Computed values

tetragonal GaAlN2 [I-42d], N on the Al site
functional: r2SCAN with HSE06 band edges
trap level Et − Ev (−/2−): 4.16 eV
trap depth Ec − Et (−/2−): 0.08 eV

monoclinic SrGa2O4 [P21], Ga interstitial
functional: r2SCAN with HSE06 band edges
remark: further charges may be stable
trap level Et − Ev (3+/+): 2.76 eV
trap depth Ec − Et (3+/+): 2.04 eV

3C-SiC [F-43m], B on C's site next to B on C's site
functional: HSE06
remark: at or just beyond a band edge in HSE06
trap level Et − Ev (4+/+): -0.01 eV
trap depth Ec − Et (4+/+): 2.24 eV

Rb3PdH5 [P4/mbm], interstitial Cu
functional: r2SCAN with HSE06 band edges
trap level Et − Ev (0/−): 3.49 eV
trap depth Ec − Et (0/−): 0.31 eV

tetragonal Nd10S19 [P42/n], P replacing S, Wyckoff position 8g (0.08, 0.61, 0.75)
functional: r2SCAN with HSE06 band edges
remark: further charges may be stable; 4f levels left out
trap level Et − Ev (+/−): 0.41 eV
trap depth Ec − Et (+/−): 0.79 eV

orthorhombic KF·2H2O [Pmc21], F on the O site, Wyckoff site 2b, x = 0.5, y = 0.21, z = 0.6
functional: HSE06
trap level Et − Ev (+/−): 4.61 eV
trap depth Ec − Et (+/−): 2.66 eV

Ba2LaNbO6 [C2/m], interstitial H
functional: r2SCAN with HSE06 band edges
trap level Et − Ev (+/−): 3.77 eV
trap depth Ec − Et (+/−): 0.81 eV

Sr4AlNbO8 [P21/c], Li on Sr's site, site 4e at 0.21 0.22 0.55
functional: r2SCAN with HSE06 band edges
remark: further charges may be stable
trap level Et − Ev (0/−): 1.27 eV
trap depth Ec − Et (0/−): 3.33 eV

ferroelectric orthorhombic HfO2, Hf monovacancy adjacent to H in an interstitial position
functional: r2SCAN
remark: the host may rearrange around v_Hf–H_i(+1); the host may rearrange around v_Hf–H_i(0)
trap level Et − Ev (+/0): 0.48 eV

barium tetragermanate-type BaSi4O9 [P321], H in an interstitial position
functional: DD-RSH-CAM
trap level Et − Ev (+/−): 5.95 eV
trap depth Ec − Et (+/−): 2.76 eV

WOBr4 [I4], Br vacancy
functional: HSE06
remark: further charges may be stable
trap level Et − Ev (+/0): 1.65 eV
trap depth Ec − Et (+/0): 0.15 eV

orthorhombic Ca5Ga6O14 [Cmc21], Ga interstitial
functional: HSE06
trap level Et − Ev (3+/+): 3.04 eV
trap depth Ec − Et (3+/+): 1.87 eV

Ag2BeGeSe4 [I-4], Ge on Be's site
functional: r2SCAN with HSE06 band edges
remark: further charges may be stable
trap level Et − Ev (2+/0): 0.75 eV
trap depth Ec − Et (2+/0): 0.95 eV

monoclinic Zn2Sn2As3P [C2], Al replacing Sn
functional: r2SCAN+rVV10 with HSE06 band edges
trap level Et − Ev (0/−): 0.02 eV
trap depth Ec − Et (0/−): 0.95 eV

tetragonal HgCd3Te4 [I-42m], Te monovacancy
functional: DD-RSH-CAM
remark: further charges may be stable
trap level Et − Ev (2+/0): 0.79 eV
trap depth Ec − Et (2+/0): 0.68 eV

monoclinic LiPrO2 [P21/c], Li on the Pr site
functional: DD-RSH-CAM
remark: further charges may be stable; 4f levels left out
trap level Et − Ev (0/2−): 1.96 eV
trap depth Ec − Et (0/2−): 4.28 eV

monoclinic AlV3O9 [C2/c], Tb replacing vanadium, Wyckoff position 8f (0.12, 0.1, 0.18)
functional: r2SCAN with HSE06 band edges
remark: 4f levels left out
trap level Et − Ev (−/2−): 2.43 eV
trap depth Ec − Et (−/2−): 1.47 eV

cubic C [Fd-3m], substitutional S impurity adjacent to a substitutional S impurity
functional: HSE06
trap level Et − Ev (2+/+): 2.88 eV
trap depth Ec − Et (2+/+): 2.42 eV
trap level Et − Ev (+/0): 3.22 eV
trap depth Ec − Et (+/0): 2.08 eV
trap level Et − Ev (0/−): 3.97 eV
trap depth Ec − Et (0/−): 1.33 eV

tetragonal BaTiO3 [P4mm], O vacancy, site 1b at 0.5 0.5 0.04
functional: r2SCAN with HSE06 band edges
remark: further charges may be stable; By its imaginary polar vibration the perfect crystal would distort at 0 K, and these numbers are for the undistorted form
trap level Et − Ev (2+/+): 3.11 eV
trap depth Ec − Et (2+/+): 0.20 eV

tetragonal Zr3SiO8 [I-42m], Al replacing Si
functional: r2SCAN with HSE06 band edges
trap level Et − Ev (+/−): 0.81 eV
trap depth Ec − Et (+/−): 4.85 eV

hexagonal La2O3 [P-3m1], Al replacing La adjacent to an O interstitial
functional: r2SCAN
remark: the host may rearrange around Al_La–O_i(+2)
trap level Et − Ev (2+/+): 0.12 eV

tetragonal Na5Nd4Si4O16F [I-4], F monovacancy
functional: HSE06
remark: further charges may be stable; 4f levels left out
trap level Et − Ev (+/0): 4.98 eV
trap depth Ec − Et (+/0): 1.34 eV
trap level Et − Ev (0/−): 5.73 eV
trap depth Ec − Et (0/−): 0.60 eV

chalcopyrite MgSiP2 [I-42d], C on P's site
functional: HSE06
remark: further charges may be stable
trap level Et − Ev (0/−): 0.33 eV
trap depth Ec − Et (0/−): 1.67 eV

ilmenite-type MgGeO3 [R-3], Mg on the Ge site
functional: r2SCAN with HSE06 band edges
remark: further charges may be stable
trap level Et − Ev (−/2−): 2.53 eV
trap depth Ec − Et (−/2−): 3.41 eV